First-principles data

Within PBEsol, the neutral Vac<sub>Sb</sub> defect in ordered AlAs<sub>0.5</sub>Sb<sub>0.5</sub> in P-4m2 (cell size N<sub>atoms</sub> = 32) is found to have a mean outward shift of the defect site's first shell of neighbours of -0.468 Å and a largest shift of a host atom of 0.655 Å.
The neutral Vac<sub>Ti</sub> defect in ordered Zr<sub>0.75</sub>Ti<sub>0.25</sub>N in Pmmm (cell size N<sub>atoms</sub> = 32) was studied in PBE, where its mean outward shift of the defect site's first shell of neighbours equals 0.103 Å and its largest shift of a host atom equals 0.135 Å.
The neutral Vac<sub>P</sub> defect (next to 3 Mo and 3 W) in TaWMo<sub>2</sub>P<sub>4</sub> in Cm (cell size N<sub>atoms</sub> = 24) was studied in PBE, where its mean outward shift of the defect site's first shell of neighbours equals 0.028 Å and its largest shift of a host atom equals 0.072 Å.
The neutral Vac<sub>Te</sub> defect in Te-I (cell size N<sub>atoms</sub> = 27) was studied in PBE, where its mean outward shift of the defect site's first shell of neighbours equals -0.063 Å and its largest shift of a host atom equals 0.194 Å.
Within rev-vdW-DF2, the neutral Te<sub>Sn</sub> defect in SnSb<sub>2</sub>Te<sub>4</sub> in R-3m (cell size N<sub>atoms</sub> = 28) is found to have a mean outward shift of the defect site's first shell of neighbours of 0.048 Å and a largest shift of a host atom of 0.122 Å.
Within PBE, a neutral Si-on-Ru antisite in FeSi-type RuSi in P213 (32-atom cell) is found to have a mean outward shift of the defect site's first shell of neighbours of -0.005 Å and a largest shift of a host atom of 0.202 Å.
A neutral P-on-Al antisite (next to 2 As and 2 P) in In2Al2P3As in P1 (under +0.5% of biaxial strain in the (001) plane (on the ordered crystal's own axes), 32-atom cell) was studied in PBEsol, where its mean outward shift of the defect site's first shell of neighbours equals 0.032 Å and its largest shift of a host atom equals 0.099 Å.
Within rev-vdW-DF2, the neutral Vac<sub>Se</sub> defect (site 1 of 4) in W<sub>3</sub>MoSe<sub>4</sub>Te<sub>4</sub> in P3m1 (cell size N<sub>atoms</sub> = 36) is found to have a mean outward shift of the defect site's first shell of neighbours of -0.135 Å and a largest shift of a host atom of 0.148 Å.
The neutral Se<sub>S</sub> defect in In<sub>3</sub>GaSe<sub>3</sub>S in P3m1 (cell size N<sub>atoms</sub> = 32) was studied in PBE+D3(BJ), where its mean outward shift of the defect site's first shell of neighbours equals 0.031 Å and its largest shift of a host atom equals 0.040 Å.
Within r2SCAN, the neutral Vac<sub>Ru</sub> defect in CsCl-type RuAl (cell size N<sub>atoms</sub> = 32) is found to have a mean outward shift of the defect site's first shell of neighbours of 0.020 Å and a largest shift of a host atom of 0.022 Å.
Within PBE, a neutral Ga vacancy (4-fold site) in Mg2Ga3AlO8 in Cm (28-atom cell) is found to have a mean outward shift of the defect site's first shell of neighbours of 0.231 Å and a largest shift of a host atom of 0.259 Å.
Within PBE, the neutral Vac<sub>Pt</sub> defect in PtPdGeSi in Pmc2<sub>1</sub> (cell size N<sub>atoms</sub> = 32) is found to have a mean outward shift of the defect site's first shell of neighbours of -0.095 Å and a largest shift of a host atom of 0.255 Å.